Task: estimate the r2SCAN+U result for Ca3Ge3O12V2 (No. 2).
Answer: calculated band gap 1.57 eV

Task: estimate the r²SCAN result for Pt5RhV2 (No. 38).
Answer: mean Bader charge (V) 1.41 e, mean Bader charge (Rh) -0.17 e and mean Bader charge (Pt) -0.53 e

Q: What does r²SCAN give for Pt2HfGe (Cmcm)?
A: The nearest neighbours (Pt–Ge) is 2.49 Å and the nearest neighbours (Hf–Ge) is 2.83 Å.

Q: What does r²SCAN give for AlWZr (No. 74)?
A: The unscreened plasma energy of free electrons is 4.06 eV, the least unscreened plasma energy over polarisations is 3.90 eV, the lowest plasmon is 18.40 eV, the plasmonic quality −ε1/ε2 at 633 nm is 0.19, the sunlight absorbed by an opaque piece is 40 % and the daylight through a 10 nm film is 22 %.

Q: What does r²SCAN give for Ba2Sn3Zn6 (No. 189)?
A: The field gradient Vzz (Sn) is -5.52 ×10²¹ V/m² and the field gradient's asymmetry (Sn) is 0.51.

Task: estimate the r2SCAN+U+rVV10 result for CaCl5LiMn (No. 15).
Answer: mean spins with what they induce (Mn) 5 μB

Q: What does HSE06 give for F5H4N3O2S (No. 11)?
A: The calculated least direct gap is 5.68 eV and the calculated band gap with spin-orbit coupling is 5.59 eV.

Q: What does r²SCAN give for BaMgSn3 (I4mm)?
A: The interband ε2 (3 eV) is 16 and the interband ε2 (5 eV) is 4.6.

Q: What does r2SCAN+rVV10 give for Cl8Cu2NaTe (No. 2)?
A: The nearest neighbours (Cu–Cl) is 2.22 Å, the nearest neighbours (Te–Cl) is 2.51 Å and the nearest neighbours (Na–Cl) is 2.72 Å.

Q: What does r²SCAN give for In4Sn3 (No. 166)?
A: The mean Bader basin volume (In) is 27.5 Å³ and the mean Bader basin volume (Sn) is 30.1 Å³.

Task: estimate the HSE06 result for O8Pd3Zn2 (No. 12).
Answer: calculated band gap 2.52 eV

Q: What does r²SCAN give for Hf3V3N (Fd-3m)?
A: The mean Bader charge (Hf) is 1.10 e, the mean Bader charge (V) is -0.45 e and the mean Bader charge (N) is -1.97 e.